freestanding ZrO₂ membrane with (001) faces and 6 cation layers, derived from the monoclinic P21/c polymorph, H₂O coverage of 1 per 27 Å² on each side / HSE06 on r2SCAN+rVV10 geometries (remark: not checked against measurements; sensitive to the arrangement of H; the k-mesh can miss a band edge) / ionization energy averaged over both surfaces: 7.83 eV / electron affinity E_vac − EC (avg. of both sides): 2.49 eV / calculated energy band gap (counting any surface states): 5.34 eV
a free-standing (-101) film of 8 cation layers cut from monoclinic (P21/c) HfO2, with 1 × (O added as a peroxide) on each face per 35 Å² cell / HSE06 on r2SCAN+rVV10 geometries (remark: not checked against measurements; the k-mesh can miss a band edge) / ionization energy averaged over both surfaces: 8.21 eV / electron affinity E_vac − EC (avg. of both sides): 3.37 eV / calculated energy band gap (counting any surface states): 4.83 eV
slab model of the orthorhombic Pca21 Hf₀.₅Zr₀.₅O₂ (111) surface (free-standing, 6 cation layers), polar c axis, alternating Hf and Zr planes, 1×2 supercell, 2 OH⁻ adsorbed on the positive surface and 2 H⁺ on the negative surface per 91 Å² cell / r2SCAN+rVV10 (remark: the same calculation in HSE06 missed its lab check; sensitive to the arrangement of H; the k-mesh can miss a band edge) / bulk-based ionization potential (IP) of the positive polar face: 7.02 eV / bulk-referenced IP on the negative side of the polarization: 6.38 eV